At the LDA level, indium on the gold site in hexagonal AuMg$_3$ (#185) (1 in every 6 substituted) (remark: doubtful: it includes the strain energy of another functional's geometry) shows an energy of substitution of 1.39 eV.

According to PBEsol, lead on the scandium site in AlScO$_3$ perovskite (#62) (1 in every 8 substituted) has an energy of substitution of 7.87 eV.

At the PET-OMAD-S+D3(BJ) (machine-learned potential) level, potassium on the cesium site (next to 1 Bi, 4 Cs, 3 Rb and 3 Sb) in hexagonal Cs$_4$Rb$_2$SbBi (#187) (1 in every 16 substituted) shows an energy of substitution of 0.15 eV.

According to PBEsol, boron on the silicon site (site 2 of 2) in monoclinic ordered Ge$_{0.8}$Si$_{0.2}$ (#8) (1 in every 6 substituted) (remark: doubtful) has an energy of substitution of 0.76 eV.

At the HSE06 level, P substituting for S (site 1 of 2) in Ag2HgSnS3Se (Cm) (1 in 12) shows an energy of substitution of 1.43 eV.

At the r2SCAN level, Br substituting for Se in Pd3Se2 (R3) (1 in 14) shows an energy of substitution of 0.84 eV.

According to LDA, lanthanum on the barium site in tetragonal Al$_4$Ga$_3$Ba (#123) (1 in every 4 substituted) (remark: doubtful: it includes the strain energy of another functional's geometry) has an energy of substitution of -0.09 eV.

At the rVV10 level, tin on the antimony site (site 1 of 3) in trigonal SbTe (#164) (1 in every 24 substituted) shows an energy of substitution of -0.35 eV.

According to r2SCAN, silicon on the gallium site in trigonal AlGa$_2$Ni$_3$ (#164) (1 in every 12 substituted) has an energy of substitution of -0.20 eV.

According to SevenNet-l3i5 (machine-learned potential), tantalum on the niobium site in trigonal Al$_3$NbTi$_2$ (#164) (1 in every 6 substituted) has an energy of substitution of 0.16 eV.

At the HSE06 level, cadmium on the indium site (site 1 of 3) in orthorhombic In$_3$NAsSb (#44) (1 in every 15 substituted) shows an energy of substitution of 0.01 eV.

According to MACE-MPA-0 (machine-learned potential), lead on the chromium site in cubic Cr$_2$Ta (#227) (1 in every 16 substituted) has an energy of substitution of 2.63 eV.

According to PBEsol, zinc on the nickel site in Heusler Ni$_2$LiGe (1 in every 16 substituted) has an energy of substitution of 0.61 eV.

At the PBEsol+D3 level, indium on the aluminum site (site 4 of 6) in monoclinic Al$_6$GaP$_6$Sb (#8) (1 in every 18 substituted) (remark: doubtful: it includes the strain energy of another functional's geometry) shows an energy of substitution of 0.72 eV.

At the SevenNet-l3i5 (machine-learned potential) level, iron on the iridium site (site 2 of 2) in tetragonal Ir$_3$Ru (#139) (1 in every 24 substituted) shows an energy of substitution of 0.16 eV.

At the rev-vdW-DF2 level, Al substituting for Si (4-fold site) in Ba2MgAu4Si3 (P-4m2) (1 in 12) (remark: doubtful: it includes the strain energy of another functional's geometry) shows an energy of substitution of -0.49 eV.